DFT results

trigonal LaScNi2Sn2 in P-3m1, no. 164, (10-10) facet, 15.3 Å film by r2SCAN+SOC → density of states within about 0.2 eV of the Fermi level 0.641 states/eV per atom
trigonal Ti6AlAs2 in P31m, no. 157 by HISS → density of states within about 0.4 eV of the Fermi level 0.289 states/eV per atom
tetragonal MgLaYAg in P4mm, no. 99 by MS-PBEl → density of states within about 0.2 eV of the Fermi level 0.922 states/eV per atom, mean Fermi velocity 2.709 10⁵ m/s
orthorhombic ZnAlNO in Pca21, no. 29 by HSE06 → median energy of the optical transitions 10.59 eV
monoclinic NiPd2Si4 in C2/m, no. 12 by r2SCAN → density 6.229 g/cm³, mean distance to the nearest neighbour 2.344 Å, lattice constant a 11.52 Å, lattice constant b 3.552 Å, lattice constant c 5.025 Å, β of the conventional cell 95.50 °
hexagonal La2Ni2GeAs in P-6m2, no. 187, In incorporated on the Ge sublattice (In_Ge), 1 in 4 by PBEsol → density of states within about 0.4 eV of the Fermi level 0.731 states/eV per atom
orthorhombic MgV4O10 in Amm2, no. 38, Ti incorporated on the vanadium sublattice (Ti_V) (9-fold site), 1 in 12 by r2SCAN → density of states within about 0.4 eV of the Fermi level 0.176 states/eV per atom, spin polarisation near the Fermi level 90.56 %, net spin moment of the cell 5 μB, largest spin moment on one atom 0.669 μB
orthorhombic GaAl4P2As3 in Imm2, no. 44 by r2SCAN → hole mass (harmonic mean over directions) 0.307 m_e
Be2C in Fm-3m by WC → hole mass (harmonic mean over directions) 0.296 m_e, shear modulus (Hill average) 229.5 GPa, Young's modulus (Hill average) 500.6 GPa, elastic constant C11 570.4 GPa, elastic constant C12 20.45 GPa, elastic constant C44 203.3 GPa; vs measured: Young's modulus 310 GPa (fibre or wire, along its axis)
tetragonal AgZn4 in I4/mmm, no. 139 by HSE06 (remark: doubtful) → density of states within about 0.4 eV of the Fermi level 0.218 states/eV per atom
B-Ta2O5 in C2/c, (001) surface, 5.4 Å film by r2SCAN → ionization energy 7.81 eV
rhombohedral LaYBi2 in R-3m, no. 166, (11-20) facet, 4.5 Å film by HSE06 → ionization energy 4.30 eV